Calculations on a neutral Se vacancy (site 2 of 4) in MoVPt2Se8 (space group P2) (24-atom cell, from the pure elements) with BEEF-vdW (remark: doubtful: it includes the strain energy of another functional's geometry) yield a formation energy E_f of 0.6 eV.
Calculations on LaGa (space group Cmcm) with r2SCAN yield a V/N of 25 Å3/atom.
Calculations on the (110) facet of Cu₄As (space group I4/m) (12.3 Å film) with HSEsol yield a density of states within about 0.2 eV of the Fermi energy of 0.186 states/eV per atom.
Calculations on TiNb₃Ir₄Co₄ (space group Imm2) with SevenNet-0 (machine-learned potential) yield a V/N of 14 Å3/atom.
Calculations on Ti_Sc (site 2 of 3) in Sc₃InAl₂N₆ (space group Pm) (1 in 6) with MACE-MPA-0 (machine-learned potential) yield a substitution energy E_sub of 0.7 eV.
With r2SCAN, we obtain for TiNiAl2 (space group P3m1) a V/N of 14 Å3/atom.
With rev-vdW-DF2, we obtain for a neutral Ni vacancy (5-fold site) in Ni2HfGe2 (space group P4/nmm) (40-atom cell) a density of states within about 0.4 eV of the Fermi energy of 0.514 states/eV per atom.
With r²SCAN0, we obtain for Ga₆PAs₅ (space group Pmm2) a calculated largest gap near EF of 2.337 eV and a calculated E_LUMO − E_HOMO of 2.337 eV.
Calculations on Al substituting for Si in CaMoSiO5 (space group C2/c) (1 in 4) with PBEsol yield a calculated largest gap near EF of 2.037 eV and a calculated E_LUMO − E_HOMO of 0.000 eV.
Calculations on Al4HfZr2C6 (space group R-3m) with r²SCAN+SOC (remark: doubtful) yield a density of states within about 0.4 eV of the Fermi energy of 0.123 states/eV per atom.
With rSCAN, we obtain for a nanosheet of AlB₃N₂P₂ (space group Cm) (2 layers) a calculated bandgap of 1.8 eV.
Calculations on the (001) facet of Ba₈AuIn₂ (space group C2/m) (15.1 Å film) with vdW-DF2 yield a density of states within about 0.2 eV of the Fermi energy of 0.834 states/eV per atom.
Calculations on Cs_K (12-fold site) in K₈Na₃Tl₁₃ (space group R-3m) (1 in 8) with PBEsol yield a density of states within about 0.4 eV of the Fermi energy of 0.454 states/eV per atom.
With PBEsol, we obtain for the (101) surface of Ga8Sn (space group I4/mmm) (8.0 Å film) a vacuum work function of 4.2 eV.
Calculations on Nb₆CP₂ (space group C2/m) with r2SCAN yield an a-axis length of 10.44 Å, a cell parameter along the b axis of 3.349 Å, a unit-cell parameter c of 7.826 Å, a density of 7.669 g/cm³, an avg. NN distance rNN of 2.350 Å and a β angle of the conventional unit cell of 91.31 deg.
With HSE06, we obtain for the (100) facet of Na₄OI₂ (space group I4/mmm) (4.6 Å film) a calculated Eg (direct) of 3.380 eV.
Calculations on Hg_Au in Mg₂AuGa₂ (space group C2/m) (1 in 6) with r2SCAN yield a substitution energy E_sub of 1.1 eV.
With HSE06, we obtain for the (100) facet of CaNi₄Sb₂ (space group I4/mcm) (7.6 Å film) a calculated bandgap of 0.0 eV.
Calculations on In_Al in Pd₂CuAl₄ (space group P4/mmm) (1 in 16) with PBEsol yield a substitution energy E_sub of 0.8 eV.
With r²SCAN+SOC, we obtain for the (010) surface of ZrPdGe (space group P21/m) (3.9 Å film) an electron affinity of 4.3 eV.
Calculations on neutral Vac_S in Mn₂SCl₂ (space group C2/m) (30-atom cell) with rVV10 yield a net magnetic moment of the simulation cell (spin only) of 0.000 μ_B and a maximum atom-resolved spin moment of 4.316 μ_B.
With HSE06, we obtain for the (110) surface of SrMgLaIn (space group P4mm) (5.6 Å film) a vacuum work function of 2.9 eV.
With MS-PBEl, we obtain for a neutral Si-on-Pt antisite (12-fold site) in SrPt3Si2 (space group P63/mmc) (36-atom cell, from the pure elements) (remark: doubtful: it includes the strain energy of another functional's geometry) a formation energy E_f of 1.4 eV.
Calculations on the (001) facet of BaAg₄Sb₂ (space group P4₂/mnm) (11.2 Å film) with HSE06 (remark: doubtful: it includes the strain energy of another functional's geometry) yield a surface energy per unit area of 0.6 J m-2.